First-principles data

compound  space group  system  method  remark  result
reaction Ti(NH2)CpCl3* → Ti(HCl)Cp(NH)Cl2* on N/Ti-terminated TiN(100)  -  -  optB88-vdW//rev-vdW-DF2  this method puts whole depositions too far uphill; a bond is so stretched that an adsorbate may be little more than its pieces  reaction energy for separately adsorbed reactants and products 1.76 eV
clean Cu(100)  -  C atom (bonded to H and 2 O) of intact adsorbed HCOOH, coverage 0.99 per nm²  PBEsol ΔSCF on r2SCAN+rVV10 geometries  not checked against measurements  C 1s CLS after adding the surface's pre-adsorption work function (ref. C bonded to H and 2 O in HCOOH gas) -3.38 eV
one Pb atom on substrate-free monolayer 1H-MoSe2 with one vacant Mo site  -  -  rev-vdW-DF2 on r2SCAN+rVV10 geometries  not checked against measurements; a trap on the path costs more to leave; leaving the opening costs more  out-of-plane migration barrier through the layer from the landing site 0.92 eV
zinc-doped AlSb (F-43m) with a dopant concentration of 5.4×10²⁰ atoms/cm³ (3.12% of the aluminum replaced)  -  periodic array of neutral dopants, at the undoped r2SCAN+rVV10 lattice, no spin-orbit coupling  TASK on r2SCAN geometries  not checked against measurements  calculated host bandgap before doping 2.083 eV
Cl abstraction by adsorbed Al(N(CH3)2)3 from CuCl* to form Al(N(CH3)2)3Cl* and Cu* over θ phase CuAl2(101) terminated by Al and Cu  -  -  rev-vdW-DF2  the surface itself rearranges  dTS(Cu-Cl), breaking bond 2.42 Å; d(Al–Cl) at the transition state for the incipient bond 2.46 Å; magnitude of the imaginary frequency at the transition state in the rigid-slab approximation 65 cm-1; net Bader charge on the adsorbate in the activated complex -1.68 e; ZPE correction to the forward barrier 0.02 eV
amorphous HfO2/amorphous In2O3 heterostructure  -  O atom (bonded to 1 N at 1.38 Å, 1 Hf at 2.16 Å and 1 In at 2.32 Å; bonded to the added N; 0.9 Å into the amorphous In2O3 from the interface) at an O vacancy with added N (charge +4; spin moment 1 μB; 0.3 Å into the amorphous In2O3 from the interface) in a stack  HSE06 ΔSCF  atoms' shifts narrowly missed their lab check; one small model of the interface; the mean of any spin-split line; includes a wider rearrangement of the stack; atoms move off their sites  oxygen 1s binding energy minus its average over the interior of the amorphous In2O3 lacking the defect 2.90 eV
ZnEt2 adsorbed on GaN(10-10), with one OH on each top Ga and one H on each top N  -  coverage 1.01 per nm², intact  ωB97M-V//r2SCAN+rVV10  not checked against measurements  ΔE_ads (negative means binding) -1.02 eV
free-standing (010) slab of polar orthorhombic (Pca21) ZrO2 with 6 cation layers  -  polar axis c, 2×1 cell, bare, doped with 2 Y for Zr and 1 O vacancy per 54 Å² cell, dopants in the second cation layer  one-shot HSE06 on r2SCAN+rVV10 orbitals and geometries  not checked against measurements; the doped film is only metastable; the k-mesh can miss a band edge  ionisation energy I for the face near the dopant sites 8.76 eV; far-side ionization potential (IP) 8.44 eV; electron affinity (EA) at the face closest to the dopants 3.85 eV; electron affinity (EA) at the face farther from the dopants 3.53 eV; calculated bandgap energy (counting any surface states) 4.91 eV
HfO2(-111) (monoclinic, clean surface)  -  O atom (in C4H9O; bonded to C, and to Hf of the surface) of reacted tBuOH (split into C4H9O (on Hf) and H (on O)), coverage 0.76 per nm²  HSE06 ΔSCF on r2SCAN+rVV10 geometries  not checked against measurements; other products may be lower  core-level O 1s binding-energy shift (relative to O bonded to H and C in gaseous tBuOH) -2.74 eV
interstitial oxygen near the GeO2/Ge(001) heterointerface  -  1.2 Å into the Ge from interface 1, bonded to 2 Ge at charge 0, bonded to 2 Ge at charge -2  HSE06  one site in one model; one charge is only metastable; the defect moves or rebonds away from this site; not converged with the cell's size; this method missed its lab check  0/-2 CTL with respect to the VBM of Ge 0.86 eV; depth of the (0/-2) transition level below the Ge conduction band edge -0.20 eV; Fermi level above the amorphous GeO2 VBM at which charge states 0 and -2 have equal formation energy 4.36 eV; trap level (0/-2) below EC of a-GeO2 0.83 eV
cubic SrTiO3  Pm-3m  Sc on Ti's site, in the growth that favours it most, with chemical potentials relative to the elements of -8.02 eV for Sc and -8.87 eV for Ti  r2SCAN with HSE06 band edges  not checked against measurements  E_form at the VBM (q = +1) 0.93 eV; E_form at the VBM (q = -1) 1.57 eV; formation energy with the Fermi level at midgap -0.09 eV
4H-SiC  P63mc  Be on Si's site next to Ti on Si's site, on the hexagonal site of Si and the quasi-cubic site of Si, net spin 1 μB at charge -1 and 0 μB at charge -2  r2SCAN  -  configuration coordinate displacement ΔQ for the -1/-2 transition 0.97 amu^½ Å; ΔR_max between charge states -1 and -2 0.20 Å
magnesium- and titanium-codoped wurtzite AlN, with 8.33% and 8.33% of cation sites occupied, respectively  -  (0001) film at +2% biaxial strain, one quasi-random Al40Mg4Ti4N48 cell, uniform polarization reversal through the layered hexagonal structure  r2SCAN+rVV10  -  VTS per cation 19.22 Å^3; transition-state c/a ratio 1.342; calculated bandgap energy (at the transition state) 1.35 eV
homogeneous gas-phase protolytic reaction between Hf(CH3O)2Cl2 and CH3OH producing Hf(CH3O)3Cl and HCl  -  -  CCSD(T)//ωB97X-D3(BJ)  the same calculation in ωB97M-V missed its lab check on activation energies; the saddle lies below the separated products; its basis overbinds saddles with such heavy atoms, so the barrier is probably too low  activation enthalpy ΔH‡ at 298 K for the singlet pathway from isolated reactants 6.8 kJ/mol
product complex of the gas-phase protolysis RhCp(CO)2 + CH3CH2OH → Rh(CH3CH2O)(CO)2 + CpH  -  singlet  r2SCAN-D4//ωB97X-D3(BJ)  not checked against measurements  H − H(separated reactants) at 298 K 56.1 kJ/mol
CHOH_ads → CH_ads + OH_ads on ScSi(010) (Sc/Si-term., c < a < b)  -  -  harmonic transition-state theory on RPBE//rev-vdW-DF2  -  log10 of the forward rate constant in s⁻¹ at 200 °C 12.4; log10 of the forward rate constant in s⁻¹ at 300 °C 12.5; log10 of the forward rate constant in s⁻¹ at 400 °C 12.7; log₁₀(k_−1/s⁻¹), reverse step, per site with θ = 1 for each reacting adsorbate, T = 300 °C -7.1
c-In2O3  -  In-site Mo (Mo_In), charge +1, spin 1, on the In site with 6 O at a mean 2.19 Å, about C2 symmetry, nucleus: In with 6 O at 2.13 to 2.28 Å, 3.85 Å from the atom with the most spin, mean of 2 alike  r2SCAN on HSE06 geometries  rough, as it's sensitive to the k-mesh; the isotropic part lacks core polarization  A_iso(¹¹⁵In) 27.2 MHz; axial component of the ¹¹⁵In hyperfine tensor, (A∥ − a_iso)/2 0.97 MHz
hexagonal La2O3  -  Zr-H pair (Zr_La–H_i), charge +1, spin 1/2, about C1 symmetry, nucleus: O with 1 H at 1.02 Å and 5 La at 2.47 to 2.94 Å, 1.02 Å from the atom with the most spin  PBEsol on HSE06 geometries  this charge is never the stable one  isotropic ¹⁷O HFCC -107 MHz; anisotropic ¹⁷O hyperfine coupling constant b (A∥ = a + 2b) -14.7 MHz; ¹⁷O quadrupole coupling constant -5.67 MHz; integrated spin magnetization in the atom's Voronoi volume 0.091 electrons
conversion of adsorbed Rh(acac)3 into adsorbed Rh(CH3C(O)CHC(CH2)O)(acac)2 plus adsorbed H on Rh(111) covered beforehand with 11.4 Al per nm²  -  1.57 nm² cell, acac: acetylacetonate  harmonic transition-state theory on RPBE//rev-vdW-DF2  the layer has a lower arrangement that the search missed; the surface itself rearranges; the search may have missed a lower arrangement of the layer; may be too fast, as any rise to the separated fragments isn't counted  log10 of the fraction of gas-phase collisions with the surface that lead to reaction at 300 °C -13.9
gaseous AlCl2(OPh)  -  name: dichloro(phenoxo)aluminium  binary-encounter-Bethe (BEB) theory on G0W0 levels//ωB97X-D3(BJ)  not checked against measurements  ⟨σ_ion v⟩ for Maxwellian electrons at kT_e = 2 eV 6.4e-16 m³/s; ⟨σ_ion v⟩ for Maxwellian electrons at kT_e = 3 eV 5e-15 m³/s; ⟨σ_ion v⟩ for Maxwellian electrons at kT_e = 5 eV 3.2e-14 m³/s; ⟨σ_ion v⟩ for Maxwellian electrons at kT_e = 10 eV 1.7e-13 m³/s
bare (1-102) surface of α-Al2O3  -  Hf atom (bonded to 4 Cl, and to 2 O of the surface) of intact adsorbed HfCl4, coverage 0.82 per nm²  PBEsol ΔSCF on r2SCAN+rVV10 geometries  not checked against measurements; less sure for a transition metal in a compound  ΔBE(Hf 4f7/2) vs. gas-phase HfCl4 (reference Hf bonded to 4 Cl) -1.91 eV
vapor-phase conversion of MoOCl4 and In(CH3)3 into MoO(CH3)Cl3 and In(CH3)2Cl by exchange of ligands  -  -  transition-state theory with Eckart tunneling on ωB97M-V//ωB97X-D3(BJ)  not checked against measurements; part of the path wasn't followed, so the barrier may be higher; overstated, as the saddle lies below the reactants  log10(k∞/k_coll) at 100 °C -4.5; log10(k∞/k_coll) at 200 °C -5.0; log10(k∞/k_coll) at 300 °C -5.3; log10(k∞/k_coll) at 400 °C -5.4
amorphous InGaZnO_x (In/Ga/Zn molar ratio 2/1/2)  -  O atom (bonded to 2 In and 1 Zn; 3.15 Å from the defect) at an O vacancy holding one H (charge -1; as H on metal; the missing O was bonded to 1 In, 1 Ga and 1 Zn; nearest metals Ga at 1.8 Å, Zn at 1.9 Å, Zn at 2.5 Å, In at 2.7 Å and Ga at 3.6 Å)  HSE06 on r2SCAN geometries  such values missed their lab check; a learned potential made the glass; it may ionize in a larger cell; metals trap two of the electrons, and in HSE06 such forms are almost never as stable as charge +1  ¹⁷O NMR quadrupolar coupling parameter C_Q 5.50 MHz
Al7BN8  #8  Al-site Ni (Ni_Al), an ordered alloy, on the 4b site with 4 N neighbours at a mean 1.90 Å  DD-RSH-CAM  -  nearest-neighbour distance dNN of Ni (neighbour: N), charge +3 1.81 Å; Ni displacement from the ideal lattice site, charge state +3 0.15 Å; nearest-neighbour distance dNN of Ni (neighbour: N), charge +2 1.92 Å; Ni displacement from the ideal lattice site, charge state +2 0.23 Å; nearest-neighbour distance dNN of Ni (neighbour: N), charge 0 1.88 Å; Ni displacement from the ideal lattice site, charge state 0 0.01 Å